Calculated properties

Crystal, System, Functional, Remark, Zinc-67 quadrupolar coupling C_Q [MHz]
amorphous form of InGaZnO4, "Zn atom (bonded to 3 O; to 4 O without the defect; 2.24 Å from the defect) at an O vacancy (charge 0; the missing O was bonded to 1 In, 1 Ga and 1 Zn; nearest metals In at 1.6 Å, Ga at 1.7 Å, Zn at 2.2 Å, Zn at 3.0 Å and Ga at 3.6 Å)", HSE06 on r2SCAN geometries, such values missed their lab check; a learned potential made the glass, 48.7